Simulation summary

According to ωB97X-D3(BJ), the first-order saddle point along the gas-phase silylation pathway from SiH₃N(CH₃)₂ + SiH₂Cl₂ to SiH₃SiHCl₂ + HN(CH₃)₂ (singlet reaction channel) has an imaginary frequency magnitude of 99 cm^-1 and a Hirshfeld partial charge summed over the first reactant's atoms of 0.47 e.

At the ωB97X-D3(BJ) level, the first-order saddle point along the gas-phase silylation pathway from TiCl₄ + Si₂Cl₆ to Ti(SiCl₃)Cl₃ + SiCl₄ (singlet reaction channel) shows an imaginary frequency magnitude of 139 cm^-1, a length of the extra titanium-chlorine bond connecting the two reaction partners of 2.48 Å, a MBO(Ti–Cl) for the additional bond between reactants 1 and 2 of 0.54, a length of the extra titanium-silicon bond connecting the two reaction partners of 3.29 Å, a MBO(Ti–Si) for the additional bond between reactants 1 and 2 of 0.15 and a Hirshfeld partial charge summed over the first reactant's atoms of -0.04 e.